O vacancy near the amorphous HfO₂/amorphous In₃GaZn₂O₈ interface, mixed Ga/In/Zn coordination (1/2/1), 6.4 Å inside a-In₃GaZn₂O₈ from interface 1 by TASK (remark: one site in one model; one charge is only metastable; the glass itself may hold the carrier; not converged with the cell's size; a lower structure may be missing; the same calculation in HSE06 missed its lab check) => +2/+1 trap level above the valence band edge of amorphous In₃GaZn₂O₈ 2.71 eV
Al on In's site with added H near the interface of amorphous Al2O3 on amorphous In3GaZn2O8, 2.3 Å into the amorphous In3GaZn2O8 from interface 1 by HSE (remark: one site in one model; one charge is only metastable; the glass itself may hold the carrier; this method missed its lab check) => +1/-1 trap level above the valence band edge of amorphous In₃GaZn₂O₈ 3.16 eV, 0/-1 trap level above the valence band edge of amorphous In₃GaZn₂O₈ 2.40 eV